Computed values

Q: What does AM05 give for ZrGa2 (Cmmm)?
A: The DOS within ~0.2 eV of E$_F$ is 0.341 states/eV per atom.

Q: What does HISS give for BaMg$_2$AgZn (I4mm)?
A: The DOS within ~0.2 eV of E$_F$ is 0.599 states/eV per atom.

Q: What does r2SCAN give for a (010) slab of LiAg$_3$Ru$_2$O$_6$ (C2/m) (13.3 Å film)?
A: The DOS within ~0.2 eV of E$_F$ is 0.286 states/eV per atom, the spin polarization around the Fermi energy is -56.73 % and the largest atomic spin magnetic moment is 1.250 μB.

Task: estimate the PBEsol result for HfCu$_2$ (P6/mmm).
Answer: DOS within ~0.2 eV of E$_F$ 0.481 states/eV per atom and avg. Fermi velocity v$_F$ 4.557 10⁵ m/s

Q: What does HSE06 give for a (001) slab of Ta$_4$NbC$_5$ (I4/m) (6.7 Å film)?
A: The DOS within ~0.2 eV of E$_F$ is 0.250 states/eV per atom.

Q: What does vdW-DF3-opt1 give for a (110) film of CaY$_2$Ru (about 10 Å thick (on the ordered crystal's own axes), with Mg for the outermost Ca)?
A: The DOS within ~0.2 eV of E$_F$ is 0.902 states/eV per atom.

Task: estimate the PBEsol result for a (010) slab of Sc$_3$AsTe$_2$ (C2/c) (12.0 Å film).
Answer: DOS within ~0.2 eV of E$_F$ 0.742 states/eV per atom

Task: estimate the PBEsol result for a (10-10) slab of Y$_3$PdZn$_3$Ge$_2$ (P-62m) (11.8 Å film).
Answer: DOS within ~0.2 eV of E$_F$ 0.538 states/eV per atom

Q: What does PBEsol give for the (110) surface of B2 ZrCo (Pm-3m) (13.3 Å film) (remark: not the ground state)?
A: The DOS within ~0.2 eV of E$_F$ is 0.981 states/eV per atom, the spin polarization around the Fermi energy is 1.19 % and the largest atomic spin magnetic moment is 0.128 μB.

Task: estimate the r2SCAN result for a (11-20) film of NiAuSnSb (about 10 Å thick (on the ordered crystal's own axes), with In for the outermost Sn).
Answer: DOS within ~0.2 eV of E$_F$ 0.541 states/eV per atom

Task: estimate the HSE06 result for the (110) surface of BaCd (Pm-3m) (8.8 Å film).
Answer: DOS within ~0.2 eV of E$_F$ 0.709 states/eV per atom

Q: What does LDA give for a (010) slab of ScAlGe (Cmcm) (19.6 Å film)?
A: The DOS within ~0.2 eV of E$_F$ is 0.356 states/eV per atom.

Q: What does SG4 give for ZrTaC (C2/m)?
A: The DOS within ~0.2 eV of E$_F$ is 0.708 states/eV per atom.

Task: estimate the LDA result for a (110) film of Sc$_3$RuAg$_2$ (about 9 Å thick (on the ordered crystal's own axes), with Cd for the outermost Ag).
Answer: DOS within ~0.2 eV of E$_F$ 0.879 states/eV per atom

Task: estimate the BEEF-vdW result for TaRu$_2$Ge (I4/mmm).
Answer: DOS within ~0.2 eV of E$_F$ 0.386 states/eV per atom and avg. Fermi velocity v$_F$ 4.971 10⁵ m/s

Task: estimate the r2SCAN result for a (10-11) slab of Rh$_4$NiSi$_2$ (R-3m) (10.3 Å film).
Answer: DOS within ~0.2 eV of E$_F$ 0.608 states/eV per atom, spin polarization around the Fermi energy -12.95 % and largest atomic spin magnetic moment 0.953 μB

Q: What does r2SCAN+SOC give for a (10-10) slab of Y$_3$RhIn$_2$Al$_3$ (P-62m) (6.2 Å film) (remark: doubtful)?
A: The DOS within ~0.2 eV of E$_F$ is 0.890 states/eV per atom.

Task: estimate the PBEsol result for a (101) slab of V$_2$MoRu$_3$ (P4/mmm) (11.1 Å film).
Answer: DOS within ~0.2 eV of E$_F$ 0.801 states/eV per atom, spin polarization around the Fermi energy 13.24 % and largest atomic spin magnetic moment 1.284 μB

Task: estimate the LDA result for a (001) slab of B27 FeB (7.9 Å film).
Answer: DOS within ~0.2 eV of E$_F$ 0.721 states/eV per atom, spin polarization around the Fermi energy -50.23 % and largest atomic spin magnetic moment 1.865 μB

Task: estimate the WC result for the (001) surface of ScTiSi (P4/nmm) (21.5 Å film).
Answer: DOS within ~0.2 eV of E$_F$ 0.852 states/eV per atom

Task: estimate the r2SCAN result for a (100) slab of Ti$_3$Sn (I4/mmm) (6.0 Å film).
Answer: DOS within ~0.2 eV of E$_F$ 1.212 states/eV per atom

Q: What does LDA give for a (10-10) film of Ni2InGa2 (about 11 Å thick (on the ordered crystal's own axes), with Al for the outermost Ga)?
A: The DOS within ~0.2 eV of E$_F$ is 0.479 states/eV per atom.

Q: What does r2SCAN give for MoPd$_3$ (I4/mmm)?
A: The DOS within ~0.2 eV of E$_F$ is 0.711 states/eV per atom and the avg. Fermi velocity v$_F$ is 4.000 10⁵ m/s.

Task: estimate the HSE06 result for a (110) slab of Fe$_5$Pt$_3$PdNi (P4mm) (7.5 Å film).
Answer: DOS within ~0.2 eV of E$_F$ 0.325 states/eV per atom, spin polarization around the Fermi energy -23.04 % and largest atomic spin magnetic moment 3.536 μB

Task: estimate the SG4 result for Ni$_6$SiS$_2$ (I4mm).
Answer: DOS within ~0.2 eV of E$_F$ 0.588 states/eV per atom

Q: What does r2SCAN give for a (100) slab of Rh$_5$Ge$_3$ (Pbam) (10.8 Å film)?
A: The DOS within ~0.2 eV of E$_F$ is 0.633 states/eV per atom.

Q: What does HSE06 give for the (100) surface of PtCu3 (I4/mmm) (7.4 Å film)?
A: The DOS within ~0.2 eV of E$_F$ is 0.193 states/eV per atom.

Task: estimate the HSE06 result for a (100) slab of Hf$_2$Mo$_3$Ge$_4$ (P2$_1$/c) (12.8 Å film).
Answer: DOS within ~0.2 eV of E$_F$ 0.433 states/eV per atom

Task: estimate the HSE12 result for ZrTiSn (P4/nmm).
Answer: DOS within ~0.2 eV of E$_F$ 0.612 states/eV per atom

Task: estimate the HSE06 result for a (100) film of Ta4Cr (about 7 Å thick ({210} on the underlying cubic axes), with V for the outermost Ta).
Answer: DOS within ~0.2 eV of E$_F$ 0.693 states/eV per atom and spin polarization around the Fermi energy -23.08 %

Q: What does PBEsol give for a (001) slab of V$_{11}$Ru (Immm) (18.7 Å film)?
A: The DOS within ~0.2 eV of E$_F$ is 1.287 states/eV per atom.

Q: What does r2SCAN give for a (010) slab of ZrPdGe (P2$_1$/m) (7.9 Å film)?
A: The DOS within ~0.2 eV of E$_F$ is 0.551 states/eV per atom.